DFT results

NbS2, neutral S-on-Nb antisite in a sheet, 36-atom cell, S-rich / GGA-PBE / formation energy: 1.14 eV
Al$_{2}$Sc$_{2}$YN$_{5}$ (space group R3m, no. 160), substitutional Hf impurity at the Sc site (site 2 of 2), 1 in 8 / GGA-PBE (remark: doubtful) / substitution energy E$_{sub}$: -0.61 eV